First-principles data

P substituting for Ir in amorphous Ir45Ta55 (avg. over sites) was studied in r²SCAN (remark: this method missed its lab check; a learned potential made the glass; only 1 site gave a value; sites were chosen for an easy hop of the host's atom), where its activation energy of the vacancy hop relative to Ir's own (barrier difference less binding) equals -1.51 eV.

Within rev-vdW-DF2, an ordered monolayer of the amine C18H39N (R-NH2 → RNH2*, R = octadecyl) on (111) face of bare iridium (grafting density 5.24 molecules/nm², 1 per simulation cell) (remark: this kind of calculation missed its lab check; such changes were mostly too negative) is found to have a change in work function on coating of -3.67 eV.

Within r²SCAN, Ge substituting for In at the In core of a 30° Shockley partial in InP (indium(III) phosphide) (#216) (Burgers vector 1/6⟨112⟩, line along ⟨110⟩, glide plane (111), core structure: glide set, with its core atoms paired along the line, one defect per 16.7 Å of line) (remark: this method missed its lab check in Si; includes the potential of a charged line, which depends on the cell) is found to have a binding energy to the dislocation (positive if they attract, charge +1) of 0.93 eV.

a shorted capacitor of polar (Pca21) HfO2 (001) between Ti-ended TiN(111) electrodes (8 cation planes thick, rock-salt TiN strained to fit the film, abrupt single-domain model, polarization counted from cubic fluorite, with 1 O added for each outermost cation at its top interface, polarized toward the top interface) was studied in TASK on r2SCAN+rVV10 geometries (remark: the same calculation in HSE06 missed its lab check), where its electron barrier (interface that the polarization points away from) equals 1.48 eV, its electron barrier (interface that the polarization points toward) equals 1.12 eV, its hole barrier (interface that the polarization points away from) equals 4.35 eV and its hole barrier (interface that the polarization points toward) equals 4.72 eV.

The etch step (*O)SiF3 + CF3(g) → *O• + SiF3(CF3)(g) (CF3• breaking the last Si-O back bond, from the Si side; once the site has reacted with 2 HF) on α-cristobalite SiO2(101) with a surface F concentration of 4.9 × 10¹⁴ atoms/cm² (1.63 nm² slab model) was studied in transition-state theory on rev-vdW-DF2//r2SCAN+rVV10 (remark: r2SCAN+rVV10 missed its lab check on barriers; a lower path may exist; semilocal DFT tends to lower or remove radicals' barriers; the products lie above the transition state), where its log10 of the rate of crossing the barrier in s⁻¹ (from the gas at 1 Torr, per free site, 25 °C) equals -33.6, its log10 of the rate of crossing the barrier in s⁻¹ (from the gas at 1 Torr, per free site, 250 °C) equals -18.5, its log10 of the rate of crossing the barrier in s⁻¹ (from the gas at 1 Torr, per free site, 600 °C) equals -10.2 and its log10 of the rate constant of crossing the barrier in s⁻¹ (from the adsorbed state, 25 °C) equals -24.0.

Cl on C's site next to P on C's site in 4H-SiC (P63mc) (4H polytype, charge -1, spin 1/2, on the hexagonal site of C and the quasi-cubic site of C, about C1 symmetry, nucleus: Si with 3 C at 1.83 to 1.84 Å and 1 Cl at 2.38 Å, with the most spin) was studied in r2SCAN on HSE06 geometries (remark: probably depends on the cell's size; the isotropic part lacks core polarization), where its isotropic ²⁹Si hyperfine coupling a equals -79.7 MHz and its axial ²⁹Si hyperfine coupling b (A∥ = a + 2b) equals -36.4 MHz.

Within collision-limit rate theory on CCSD(T)//ωB97X-D3(BJ), the gas-phase ligand exchange AlH(CH3CH(CH3)O)(CH3) + BH3 → AlH2(CH3CH(CH3)O) + BH2CH3 (remark: not checked against measurements; no saddle was found, and the real rate may be far lower; the pair may be trapped as a complex) is found to have a log10 of an upper bound on the rate constant in cm³ molecule⁻¹ s⁻¹ (100 °C, high-pressure limit) of -9.2, a log10 of an upper bound on the rate constant in cm³ molecule⁻¹ s⁻¹ (200 °C, high-pressure limit) of -9.2, a log10 of an upper bound on the rate constant in cm³ molecule⁻¹ s⁻¹ (300 °C, high-pressure limit) of -9.1 and a log10 of an upper bound on the rate constant in cm³ molecule⁻¹ s⁻¹ (400 °C, high-pressure limit) of -9.1.

Al on Si's site next to a vacancy of Si in diamond cubic Si (Fd-3m) (in its lowest form at each charge) was studied in HSEsol (remark: the spin is unsure), where its lowest principal value of the elastic dipole (positive if it expands the crystal) (charge -1, Fermi level at the valence band top) equals -24.9 eV, its middle principal value of the elastic dipole (positive if it expands the crystal) (charge -1, Fermi level at the valence band top) equals -8.1 eV and its highest principal value of the elastic dipole (positive if it expands the crystal) (charge -1, Fermi level at the valence band top) equals -8.1 eV.

Within rev-vdW-DF2, NbI5(a) → NbI4(a) + I(a) on Si-terminated NbSi2(10-12) predosed to a coverage of 9.8 H atoms/nm² (lateral cell area: 1.53 nm²) (remark: the surface itself rearranges; the layer rearranges into a higher form than its reference, and a lower one may exist) is found to have a Nb-I distance in the transition state (breaking bond) of 3.68 Å, a magnitude of the transition state's imaginary frequency (rigid slab) of 54 cm-1, a net Bader charge on the adsorbate in the transition state of -0.59 e and a zero-point correction to the forward barrier of -0.01 eV.

Y on Al's site next to a vacancy of O in α-Al2O3 (R-3c) (in its lowest form at each charge) was studied in DD-r2SCAN (remark: not checked against measurements), where its lowest principal value of the elastic dipole (positive if it expands the crystal) (charge +2, Fermi level at the valence band top) equals 9.8 eV, its middle principal value of the elastic dipole (positive if it expands the crystal) (charge +2, Fermi level at the valence band top) equals 14.1 eV and its highest principal value of the elastic dipole (positive if it expands the crystal) (charge +2, Fermi level at the valence band top) equals 36.7 eV.

Within transition-state theory with Eckart tunneling on ωB97M-V//ωB97X-D3(BJ), the gas-phase oxidative addition Mo(CH2CHCH2)Cp(CO) + CH4 → MoH(CH2CHCH2)(CH3)Cp(CO) (remark: this method missed its lab check on rates; may be far slower at low pressure) is found to have a log10 of the rate constant in cm³ molecule⁻¹ s⁻¹ (100 °C, high-pressure limit) of -19.9, a log10 of the rate constant in cm³ molecule⁻¹ s⁻¹ (200 °C, high-pressure limit) of -18.5, a log10 of the rate constant in cm³ molecule⁻¹ s⁻¹ (300 °C, high-pressure limit) of -17.6 and a log10 of the rate constant in cm³ molecule⁻¹ s⁻¹ (400 °C, high-pressure limit) of -16.9.

The Ti_{Hf}–C_{O} complex in monoclinic hafnium dioxide (charge +1, spin 1/2, on the O site with 3 Hf at a mean 2.08 Å, about C1 symmetry, nucleus: Ti with 1 C at 1.96 Å and 6 O at 1.99 to 2.23 Å, part of the defect, 1.96 Å from the atom with the most spin) was studied in HSE (remark: transition-metal guests' couplings missed their lab check; this charge is never the stable one; much of the isotropic part may be the PAW potential's error; the orbital term is left out, and may be large), where its isotropic ⁴⁷Ti hyperfine coupling a equals 2.34 MHz.

The reaction Cu* + 2 Cl* + 2 CF3COOH(g) → Cu vacancy + Cu(CF3COO)2(g) + 2 HCl(g) at a top Cu atom (originally bonded to 4 Cl) on CuCl2(001) (1.67 nm² cell) was studied in rev-vdW-DF2//r2SCAN+rVV10 (remark: r2SCAN+rVV10 missed its lab check on which materials etch; a lower magnetic state may exist; its electronic state is in doubt), where its overall reaction energy per atom removed equals 3.22 eV.

a tungsten adatom on tantalum (100) was studied in transition-state theory on RPBE with r2SCAN+rVV10's prefactor (remark: the same calculation in r2SCAN+rVV10 missed its lab check on barriers; the prefactor is assumed, and may be tenfold off), where its rate per path of exchange with a surface atom (25 °C) equals 1.5e-22 s⁻¹, its rate per path of exchange with a surface atom (100 °C) equals 1.1e-15 s⁻¹, its rate per path of exchange with a surface atom (250 °C) equals 8.3e-08 s⁻¹ and its rate per path of exchange with a surface atom (400 °C) equals 0.0019 s⁻¹.

A Cl atom (bonded to 2 In of the surface) of reacted SiMe3Cl (split into C3H9Si (on O) and Cl (on In)) on hydroxylated bixbyite In2O3(111) substrate with 3.4 × 10¹⁴ bridging OH groups/cm² (surface coverage 0.56 nm⁻²) was studied in PBEsol ΔSCF on r2SCAN+rVV10 geometries (remark: not checked against measurements; other products may be lower), where its core-level Cl 2p3/2 binding-energy shift (relative to Cl bonded to Si in gaseous SiMe3Cl) equals -2.92 eV.

the product complex of the gas-phase abstraction Co(tmeda)Cl2 + O → Co(CH3N(CH2)CH2CH2N(CH3)CH3)Cl2 + OH (quartet; tmeda: tetramethylethylenediamine) was studied in ωB97X-D3(BJ), where its entropy at 298 K and 1 bar relative to the separated reactants equals -120.4 J/(mol K), its Co-O distance (additional bond between the two reactants) equals 1.91 Å, its Co-O Mayer bond order (additional bond between the two reactants) equals 0.63, its total Hirshfeld charge on the first reactant's atoms equals 0.42 e and its net spin population on the first reactant's atoms equals 2.90.